DFT results

BiCaHg (space group No. 216) by PET-MAD-S 1.6 (machine-learned potential) => bulk modulus 49 GPa
Pt₄S₃Se₃Te₂, sheet by PBE+D3(BJ) (remark: doubtful) => ionization potential 4.84 eV